Computed values

PET-MAD-S 1.6 (machine-learned potential) predicts that Cs2Ba2BiSb [P-4m2, No. 115] has a shear modulus (Hill average) of 7.35 GPa, a Young's modulus (Hill average) of 19.17 GPa, an elastic constant C11 of 25.54 GPa, an elastic constant C12 of 14.50 GPa, an elastic constant C13 of 8.77 GPa and an elastic constant C33 of 31.49 GPa.
GGA-PBEsol predicts that Cd4HgSe2Te3 [R3m] has a shear modulus (Hill average) of 14.15 GPa, a Young's modulus (Hill average) of 38.40 GPa, an elastic constant C11 of 67.94 GPa, an elastic constant C12 of 35.19 GPa, an elastic constant C13 of 30.91 GPa and an elastic constant C33 of 71.55 GPa.
MACE-MPA-0 (machine-learned potential) predicts that KNaSb2O4 [C2] has a shear modulus (Hill average) of 9.10 GPa, a Young's modulus (Hill average) of 23.18 GPa, a highest zone-centre vibration of the computed cell of 578.4 cm⁻¹, a Poisson's ratio (Hill average) of 0.274, a longitudinal speed of sound in a polycrystal of 2.692 km/s and a transverse speed of sound in a polycrystal of 1.503 km/s.
MACE-MPA-0 (machine-learned potential) predicts that CsKTe [P4_2/mmc, No. 131] has a shear modulus (Hill average) of 2.62 GPa, a Young's modulus (Hill average) of 7.33 GPa, an elastic constant C11 of 16.53 GPa, an elastic constant C12 of 10.76 GPa, an elastic constant C13 of 8.16 GPa and an elastic constant C33 of 19.71 GPa.
MACE-MPA-0 (machine-learned potential) gives Pd8SnGe [C2/m] a shear modulus (Hill average) of 40.44 GPa, a Young's modulus (Hill average) of 110.3 GPa, a highest zone-centre vibration of the computed cell of 231.9 cm⁻¹, an energy of mixing from Pd4Sn and Pd4Ge in the Cmmm structure of 20.67 meV/atom, a Poisson's ratio (Hill average) of 0.364 and a longitudinal speed of sound in a polycrystal of 4.324 km/s.
PET-MAD-S 1.6 (machine-learned potential) gives InGaB2Sb4 [Amm2, No. 38] a shear modulus (Hill average) of 37.31 GPa, a Young's modulus (Hill average) of 93.92 GPa, a Poisson's ratio (Hill average) of 0.259, a Vickers hardness (empirical estimate) of 5.634 GPa, a longitudinal speed of sound in a polycrystal of 4.405 km/s and a transverse speed of sound in a polycrystal of 2.514 km/s.
SevenNet-0 (machine-learned potential) gives InGa3SbAs3 [Amm2, No. 38] a shear modulus (Hill average) of 20.06 GPa, a Young's modulus (Hill average) of 52.78 GPa, a Poisson's ratio (Hill average) of 0.316, a Vickers hardness (empirical estimate) of 3.029 GPa, a longitudinal speed of sound in a polycrystal of 3.782 km/s and a transverse speed of sound in a polycrystal of 1.963 km/s.
MACE-MPA-0 (machine-learned potential) gives Sr2Pt3Ge [R-3m, No. 166] a shear modulus (Hill average) of 35.65 GPa, a Young's modulus (Hill average) of 94.92 GPa, an elastic constant C11 of 159.5 GPa, an elastic constant C12 of 59.11 GPa, an elastic constant C13 of 62.50 GPa and an elastic constant C33 of 156.7 GPa.